Calculated properties

| formula | experimental value | method | remark | result |
|---|---|---|---|---|
| interface of InxGa1−xAs (x = 0.3125) with AlxGa1−xAs (x = 0.875) (substrate: GaAs(001)) | - | HSE06+SOC | - | conduction band offset of Al0.875Ga0.125As with respect to In0.3125Ga0.6875As 0.466 eV; valence band offset of In0.3125Ga0.6875As with respect to Al0.875Ga0.125As 0.620 eV; computed bandgap of In0.3125Ga0.6875As 0.878 eV; computed bandgap of Al0.875Ga0.125As 1.96 eV |
| interface of SrZrO3 with BaHfxSn1−xO3 (x = 0.5) (substrate: SrZrO3(001)) | - | a dielectric-dependent hybrid+SOC | this method failed a lab check: barrier for electrons | conduction band offset of BaHf0.5Sn0.5O3 with respect to SrZrO3 0.695 eV |
| interface of In0.25Ga0.75As0.5625Sb0.4375 with GaAs1−xSbx (x = 0.4375) (substrate: GaAs0.5625Sb0.4375(110)) | - | HSE06+SOC | - | conduction band offset of GaAs0.5625Sb0.4375 with respect to In0.25Ga0.75As0.5625Sb0.4375 0.0760 eV; valence band offset of In0.25Ga0.75As0.5625Sb0.4375 with respect to GaAs0.5625Sb0.4375 0.158 eV; computed bandgap of In0.25Ga0.75As0.5625Sb0.4375 0.513 eV; computed bandgap of GaAs0.5625Sb0.4375 0.747 eV |
| interface of ZnxCd1−xSe (x = 0.5) with ZnxMg1−xSe (x = 0.5625) (substrate: InP(001)) | - | HSE06+SOC | - | conduction band offset of Zn0.5625Mg0.4375Se with respect to Zn0.5Cd0.5Se 0.614 eV; valence band offset of Zn0.5Cd0.5Se with respect to Zn0.5625Mg0.4375Se 0.280 eV; computed bandgap of Zn0.5Cd0.5Se 1.75 eV; computed bandgap of Zn0.5625Mg0.4375Se 2.64 eV |
| GaN/AlN on Al0.625Ga0.375N(10−10) | the interface of GaN with AlN: conduction band offset 2.05 eV (in size, (0001) face) | HSE06+SOC | - | conduction band offset of AlN with respect to GaN 1.21 eV; computed bandgap of GaN 3.40 eV; computed bandgap of AlN 5.53 eV |
| interface of InxGa1−xAs (x = 0.125) with Al0.625Ga0.375As0.8125P0.1875 (substrate: GaAs(001)) | - | HSE06+SOC | - | conduction band offset of Al0.625Ga0.375As0.8125P0.1875 with respect to In0.125Ga0.875As 0.357 eV; valence band offset of In0.125Ga0.875As with respect to Al0.625Ga0.375As0.8125P0.1875 0.476 eV; computed bandgap of In0.125Ga0.875As 1.09 eV; computed bandgap of Al0.625Ga0.375As0.8125P0.1875 1.92 eV |
| interface of InAs with AlAs1−xSbx (x = 0.6875) (substrate: GaSb(110)) | - | HSE06+SOC | - | conduction band offset of AlAs0.3125Sb0.6875 with respect to InAs 1.32 eV; valence band offset of InAs with respect to AlAs0.3125Sb0.6875 -0.114 eV; computed bandgap of InAs 0.253 eV; computed bandgap of AlAs0.3125Sb0.6875 1.46 eV |
| interface of Si with Si0.625Ge0.34375Sn0.03125 (substrate: Si(001)) | - | HSE06+SOC | - | conduction band offset of Si0.625Ge0.34375Sn0.03125 with respect to Si 0.101 eV; valence band offset of Si with respect to Si0.625Ge0.34375Sn0.03125 -0.471 eV; computed bandgap of Si 1.12 eV; computed bandgap of Si0.625Ge0.34375Sn0.03125 0.753 eV |